PtTaNbTe6 (Cm) by r2SCAN+rVV10 => average nearest-neighbor distance around Nb (CN = 7) 2.844 Å, average nearest-neighbor distance around Ta (CN = 7) 2.836 Å